Computed values

Calculations on a neutral Rh vacancy defect (VRh) in barium rhodium bismuth oxide (Ba₃Rh₂BiO₉) in P-3m1, #164 (30-atom cell, from the pure elements) with TM (remark: doubtful: it includes the strain energy of another functional's geometry) yield an E_f of 3.6 eV.
With PBEsol, we obtain for a neutral Sc vacancy defect (VSc) (site 1 of 3) in scandium aluminum nitride (Sc₅AlN₆) in Pmmm, #47 (48-atom cell, from the pure elements) an E_f of 9.6 eV.
Calculations on a neutral La-on-Sc antisite (site 2 of 2) in LaLuSc2Se6 in P3m1 (30-atom cell, from the pure elements) with PBEsol yield an E_f of -1.1 eV.
Calculations on a neutral Te-on-Sb antisite in Y8SnSb3Te4 in R-3m (32-atom cell, from the pure elements) with LDA (remark: doubtful: it includes the strain energy of another functional's geometry) yield an E_f of -0.3 eV.
With r2SCAN, we obtain for a neutral Cd vacancy in Mg4CdZnSe6 in P2/m (48-atom cell, from the pure elements) an E_f of 3.0 eV.
With PBEsol, we obtain for a neutral Hf antisite on the Sc site (HfSc) in Sc-Hf-Ga compound ScHfGa₆ in P4/mmm, #123 (32-atom cell, from the pure elements) an E_f of 0.6 eV.
Calculations on a neutral As vacancy in SrPd2SiAs in I4mm (25-atom cell, from the pure elements) with optPBE-vdW (remark: doubtful: it includes the strain energy of another functional's geometry) yield an E_f of 2.0 eV.
With HSE06, we obtain for the neutral S self-interstitial (Sᵢ) in Sn₃Ge₃STe₅ in P1, #1 (24-atom cell, from the pure elements) (remark: doubtful: it includes the strain energy of another functional's geometry) an E_f of 1.2 eV.
With r2SCAN+SOC, we obtain for a neutral Hf vacancy defect (Va_Hf) in hafnium niobium vanadium nitride (HfNb₂V₃N₆) in P3m1, #156 (48-atom cell, from the pure elements) an E_f of 1.2 eV.
With HSE06, we obtain for a neutral Se-on-Ta antisite (next to 6 Se) in TaWSe3Te in P3m1 (36-atom cell, from the pure elements) (remark: doubtful: it includes the strain energy of another functional's geometry) an E_f of 3.7 eV.
With r2SCAN, we obtain for a neutral Pb vacancy defect (VPb) (site 1 of 3) in alamosite (lead metasilicate) (60-atom cell, from the pure elements) an E_f of 5.1 eV.
With PET-OMat-S (machine-learned potential), we obtain for a neutral Te antisite on the Sn site (TeSn) (next to 5 Se and 1 Te) in Sn₃Ge₃Se₅Te in P1, #1 (36-atom cell, from the pure elements) an E_f of 1.5 eV.